formula & symmetry & system & theory & remark & result \\
\hline
surface step Al(CH3)2ClI* + Cu* → Al(CH3)ClI* + Cu(CH3)* on the Al/Cu-terminated (101) surface of θ-CuAl2 & - & - & harmonic transition-state theory on optB88-vdW//rev-vdW-DF2 & the same calculation in rev-vdW-DF2 missed its lab check on barriers & log10 of the forward rate constant in s⁻¹ (200 °C, per site at unit coverages) -1.4; log10 of the forward rate constant in s⁻¹ (300 °C, per site at unit coverages) 0.9; log10 of the forward rate constant in s⁻¹ (400 °C, per site at unit coverages) 2.6; log10 of the backward rate constant in s⁻¹ (300 °C, per site at unit coverages) 1.0 \\
single O atom inserted into amorphous W2N & - & mean over cells, without zero-point energy & DFT (r2SCAN) & not checked against measurements; a site's energy may be too low, if the glass itself settled; a cell of the glass isn't fully settled; the settled glass's own saddles weren't calculated, which makes the barrier unsure; a most stable site has a host atom moved to another place, and a lower one may have been missed; the glass itself settled at a site, which makes this unsure; one hop may have a higher saddle; for H in metallic glasses such barriers are mostly above the measured ones; a learned potential made the glass & activation energy of diffusion 2.99 eV \\
Zn-site-doped ZnO (P63mc, [As]/([As]+[Zn]) = 2.78%, N_As = 1.2×10²¹ cm⁻³) & - & periodic array of neutral dopants, at the undoped r2SCAN lattice, site symmetry m, no spin-orbit coupling & TASK on r2SCAN geometries & not checked against measurements; another form is close in energy, and other methods may prefer it & shift on doping of the lowest level into which the conduction band edge splits -1.889 eV; spectral weight of the lowest level into which the conduction band edge splits 10 %; shift on doping of the second-lowest level into which the conduction band edge splits 0.167 eV; spectral weight of the second-lowest level into which the conduction band edge splits 85 % \\
the reaction Pt(cod)* + O* → Pt* + cyclo[CH(O)CH2CH2CHCHCH2CH2CH]* on Pt(111) & - & cod: 1,5-cyclooctadiene & RPBE//rev-vdW-DF2 & the saddle is only one stage's, and another may be higher; DFT didn't follow the whole path & activation barrier from the separately adsorbed reactants 3.33 eV \\
Si–O bond cleavage by aqueous HF2⁻ in the low-k organosilicate cluster model Si(CH3)(OH)2-OSiH3 & - & no further explicit waters, etchant at 1 mol/L, associative path & DLPNO-CCSD(T)/CBS//B3LYP-D4 plus ωB97M-V/SMD solvation & this method missed its lab check; with so few waters the barrier may be far off & Gibbs energy barrier at 25 °C (largest rise from the reactants or any minimum reached first) 42.9 kJ/mol; log10 of the Eyring rate per bond in s⁻¹ (25 °C, 1 mol/L of etchant) 5.3 \\
non-crystalline As2Se3 & - & one NH3 molecule, at one cell's bottleneck, centred 2.27 Å from the nearest atom of the undisturbed glass, closest contact H to Se 2.64 Å, at the transition state & r2SCAN+rVV10 & a learned potential made the glass; a lower path may be missing & harmonic wavenumber of the guest with the glass held still (highest mode) 3530 cm-1; harmonic wavenumber of the guest with the glass held still (2nd highest mode) 3510 cm-1; harmonic wavenumber of the guest with the glass held still (3rd highest mode) 3400 cm-1; harmonic wavenumber of the guest with the glass held still (4th highest mode) 1630 cm-1; harmonic wavenumber of the guest with the glass held still (5th highest mode) 1600 cm-1; harmonic wavenumber of the guest with the glass held still (6th highest mode) 1080 cm-1 \\
wurtzite gallium nitride & #186 & Be_{i}-Ca_{Ga}, charge +1, C1 but nearly Cs symmetry, local vibrational mode: the 9th highest of 9 found about its light atoms, in a phonon gap & DFT (r2SCAN) & its lab check passed, but had no case like this; further local modes may be missing & harmonic wavenumber 477 cm-1 \\
Co_4 cluster on the hydroxylated (-111) surface of monoclinic HfO2 with 2.3 nm⁻² terminal OH and 2.3 nm⁻² bridging OH & - & lowest form found, unreacted with the surface & rev-vdW-DF2 & the same calculation in r2SCAN+rVV10 missed its lab check; rests on an intact structure that is metastable against reacting with the surface & energy to detach one atom as an isolated adatom 1.13 eV \\
non-crystalline Nb2O5 & - & reaction Nb-O + H2S → Nb-SH + H-O of one molecule with one Nb-O bond, at one 2.01 Å bond picked as typical, with the attacked Nb bonded to 5 O, and the leaving O to 2 Nb at an angle of 141° to the bond, in the product & r2SCAN+rVV10 & a learned potential made the glass; the attacked bond doesn't fully break & Bader charge of the attacked Nb 2.72 e; Bader charge of the leaving O -1.26 e; Bader charge of the molecule's S -0.42 e; Bader charge of the transferred H 0.64 e \\
diamond cubic silicon & - & Fe_{i} center, neutral, 2 unpaired electrons & r2SCAN + T-matrix & not checked against measurements; leaves out scattering by the defect's spin or reorientation & lowest resonant phonon-scattering frequency (sharp or broad, from the scattering phase shifts) 5.5 THz \\
hexagonal aluminum nitride & #186 & Co_Al at a c-type screw threading dislocation, Burgers vector [0001], line along [0001], lowest core structure found, one defect per 10.0 Å of line & HSE06 on r2SCAN geometries & the same calculation in r2SCAN missed its lab check in Si & binding energy to the dislocation (positive if they attract, Fermi level 1.8 eV above the valence band) 2.05 eV; binding energy to the dislocation (positive if they attract, Fermi level 3.94 eV above the valence band) 1.75 eV \\
SiH2Cl2(ads) → SiH2Cl(ads) + Cl(ads) on Si-terminated Mo3Si(110), CO-precovered at 3.0 nm⁻² & - & 1.35 nm² cell & rev-vdW-DF2 & this method missed its lab check on clean surfaces' barriers & reverse activation barrier from the separately adsorbed products 0.36 eV; energy of the transition state relative to the gas-phase reactant -1.14 eV; energy of the transition state less that on the clean surface, both relative to the gas 0.11 eV \\
MgZn7Se8 & F-43m & interstitial B, an ordered alloy & DFT (r2SCAN) & the guest may have taken a host atom's site & distance from the B atom to its nearest neighbour, Se (charge +3) 2.10 Å \\
h-boron nitride & - & Be_{B}-Be_{B}, at the measured lattice, charge -1, spin 1/2, about C2 symmetry, nucleus: N with 1 B at 1.41 Å and 2 Be at 1.58 Å, with the most spin & hybrid DFT (HSE06) & - & net p spin on the atom (in its PAW sphere) 0.476 electrons \\
W(OH)2F4 + H2O → W(OH)3F3 + HF (gas-phase protonolysis) & - & - & PW6B95-D3(BJ)//ωB97X-D3(BJ) & the same calculation in ωB97M-V missed its lab check on transition metals' reaction enthalpies & reaction enthalpy at 298 K 20.5 kJ/mol \\
amorphous Ga-Zn-O with Ga:Zn = 5:1 & - & O atom (bonded to 3 Ga; 2.91 Å from the defect) at interstitial H (charge -1; as a hydroxyl; nearest metals Ga at 2.4 Å, Ga at 2.5 Å, Ga at 2.8 Å, Ga at 3.0 Å and Ga at 3.2 Å) & LAK on r2SCAN geometries & such values missed their lab check; a learned potential made the glass; metals trap two of the electrons; includes a lasting rearrangement of the glass & quadrupole coupling C_Q of ¹⁷O 5.06 MHz \\
the reaction CNH2* → CNH* + H* on Al-terminated Ni2Al3(10-11) & - & - & harmonic transition-state theory on rev-vdW-DF2 & this method missed its lab check on barriers & log10 of the forward rate constant in s⁻¹ (200 °C) -2.3; log10 of the forward rate constant in s⁻¹ (300 °C) 0.5; log10 of the forward rate constant in s⁻¹ (400 °C) 2.4; log10 of the backward rate constant in s⁻¹ (300 °C, per site at unit coverages) -1.1 \\
In-Ga-Zn oxide (amorphous, 1:1:2 metal atomic ratio) & - & O atom (bonded to 1 In, 2 Ga and 1 Zn; to 1 In and 2 Ga without the defect; 3.40 Å from the defect) at an O vacancy holding one H (charge -1; as H on metal; the missing O was bonded to 1 In, 1 Ga and 2 Zn; nearest metals In at 1.7 Å, Zn at 2.1 Å, Zn at 2.2 Å, Ga at 2.6 Å and Ga at 3.5 Å) & DFT (r2SCAN) & not checked against measurements; a learned potential made the glass; metals trap two of the electrons, and in HSE06 such forms are almost never as stable as charge +1; without the cell's charged background, about 0.2 eV higher per unit of positive charge; with the core hole its sign may differ & initial-state O 1s binding-energy shift (relative to its element's mean in the defect-free film) 0.97 eV; initial-state O 1s binding-energy shift (relative to the same atom without the defect) 0.20 eV \\
SiH4 on the Si-terminated RhSi(011) surface (MnP type, axes b < a < c) with a precoverage of 8.8 Cl per nm² & - & 1.58 nm² cell & r2SCAN+rVV10//rev-vdW-DF2 & the same calculation in rev-vdW-DF2 missed its lab check on clean surfaces & adsorption energy (negative if bound) -0.21 eV \\
originally bare (1-102) face of alpha-Al2O3 with 0.8 oxygen atoms removed per square nanometer and 2 Cl put in place of each & - & 1.22 nm² cell & r2SCAN+rVV10 & - & number of broken back bonds in the cell 0 \\
gas-phase protolysis TiCpCl3 + HCOOH → Ti(HCOO)Cl3 + CpH & - & - & ωB97X-D3(BJ) & - & activation entropy at 298 K and 1 bar (from separated reactants, singlet path) -182.1 J/(mol K); zero-point contribution to the activation enthalpy (from separated reactants, singlet path) -14.4 kJ/mol \\
In-Ga-Zn oxide (amorphous, 10:1:1 metal atomic ratio) & - & In atom (bonded to 5 O; 3.65 Å from the defect) at interstitial H (charge -1; as H on metal; nearest metals In at 1.8 Å, Zn at 2.2 Å, In at 2.8 Å, In at 3.2 Å and In at 3.2 Å) & LAK on r2SCAN geometries & such values missed their lab check, which had only other elements; a learned potential made the glass; usually not the lowest form at this charge; includes a lasting rearrangement of the glass & quadrupole coupling C_Q of ¹¹⁵In 319 MHz \\
single S_N substitutional defect in the first atomic layer of TiN(100) & - & S relaxes off the site & BEEF-vdW on rescaled rev-vdW-DF2 geometries & the same calculation in rev-vdW-DF2 missed its lab check on pure metals & substitution energy (S taken from gaseous H2S minus H2, N returned to gaseous NH3 minus 3/2 H2) -1.17 eV; segregation energy (from the like site 4.3 Å deep, negative if this site is favored) -3.59 eV \\
monoclinic zirconia & - & H_{i}-La_{Zr}, charge 0, atom: O with 2 Zr at 1.99 to 2.10 Å and 1 La at 2.25 Å, 2.3 Å from the defect & HSE06 ΔSCF on r2SCAN geometries & such values missed their lab check & core-level O 1s binding-energy shift (relative to the same site in the perfect crystal) -0.36 eV; core-level O 1s binding-energy shift (relative to the mean over O's sites in the perfect crystal) -0.61 eV \\